DFT results

Task: estimate the GGA-PBEsol result for K substituting for Rb in RbBi2 (Fd-3m) (12.5% K) (remark: doubtful: the k-mesh, or the interpolation on it, may be too coarse).
Answer: electronic DOS in a window of about ±0.4 eV centered on the Fermi energy 0.299 states/eV per atom

Task: estimate the DFT-LDA result for PVS4 (C2/m).
Answer: electronic DOS in a window of about ±0.4 eV centered on the Fermi energy 0.510 states/eV per atom and largest single-site spin moment (m_max) 0.000 μ_B

Task: estimate the HSE result for Mg9CdAu6 (P1) (middle pair) (remark: doubtful).
Answer: electronic DOS in a window of about ±0.4 eV centered on the Fermi energy 0.282 states/eV per atom

Task: estimate the GGA-PBEsol result for a neutral Hf interstitial in HfZr2 (P6/mmm) (36-atom cell).
Answer: electronic DOS in a window of about ±0.4 eV centered on the Fermi energy 0.958 states/eV per atom

Task: estimate the GGA-PBEsol result for a neutral missing Ge atom (8-fold site) in Hf5Ge4 (P63/mcm) (36 atoms per supercell).
Answer: electronic DOS in a window of about ±0.4 eV centered on the Fermi energy 0.481 states/eV per atom

Q: What does TM give for a neutral missing W atom (6-fold site) in Nb2WAlC2 (P3m1) (48 atoms per supercell)?
A: The electronic DOS in a window of about ±0.4 eV centered on the Fermi energy is 0.349 states/eV per atom.

Q: What does DFT-LDA give for Zr10Ga6C (P-31m)?
A: The electronic DOS in a window of about ±0.4 eV centered on the Fermi energy is 0.861 states/eV per atom.

Task: estimate the WC result for Al substituting for Ag in Ag (Fm-3m) (1 in 27) (remark: doubtful).
Answer: electronic DOS in a window of about ±0.4 eV centered on the Fermi energy 0.319 states/eV per atom

Q: What does GGA-PBEsol give for neutral antisite Si on the Mo sublattice (6-fold site) in Mo10Si5P (C2) (32 atoms per supercell)?
A: The electronic DOS in a window of about ±0.4 eV centered on the Fermi energy is 0.705 states/eV per atom.

Task: estimate the r2SCAN+SOC result for Sc9ZrAl2 (P4/mmm).
Answer: electronic DOS in a window of about ±0.4 eV centered on the Fermi energy 1.244 states/eV per atom

Task: estimate the HSE result for Hf substituting for Ta in TiTaMo2 (P4/mmm) (1 in 8).
Answer: electronic DOS in a window of about ±0.4 eV centered on the Fermi energy 1.070 states/eV per atom

Q: What does GFN1-xTB (tight binding) give for TaW3S2Se6 (P-6m2)?
A: The electronic DOS in a window of about ±0.4 eV centered on the Fermi energy is 0.261 states/eV per atom.

Task: estimate the HSE result for a neutral Fe-on-Al antisite in Fe2GaAl (Fm-3m) (32-atom cell) (remark: doubtful: the cells may be in different spin or electronic states, so their differences needn't come from the stated change).
Answer: electronic DOS in a window of about ±0.4 eV centered on the Fermi energy 0.294 states/eV per atom, spin polarization near the Fermi level -27.41 %, net spin magnetisation per cell 40.88 μ_B and largest single-site spin moment (m_max) 3.161 μ_B

Q: What does r2SCAN+D3(BJ)-ATM give for La3Pd2Ag (R-3c)?
A: The electronic DOS in a window of about ±0.4 eV centered on the Fermi energy is 0.863 states/eV per atom.

Q: What does HISS give for Hg on the Ga site in B2 CoGa (1 in every 16 substituted)?
A: The electronic DOS in a window of about ±0.4 eV centered on the Fermi energy is 0.236 states/eV per atom.

Q: What does GGA-PBEsol give for Hf on the Zr site in ZrNi2Al5 (C2/m) (1 in every 4 substituted) (remark: doubtful)?
A: The electronic DOS in a window of about ±0.4 eV centered on the Fermi energy is 0.300 states/eV per atom.